Computed values

| Compound | Case | Method | Nearest-neighbour Sn–Mo spacing (minimum) [Å] | net atomic charge of the Sn solute from Bader analysis [e] | Segregation-induced normal expansion of the grain boundary, relative to the undecorated boundary [Å] |
|---|---|---|---|---|---|
| Sn at the Σ9 (221)[1-10] symmetric tilt grain boundary in bcc Mo | substituting for Mo, 3.36 solute atoms per nm² | r²SCAN | 2.83 | -0.08 | 0.14 |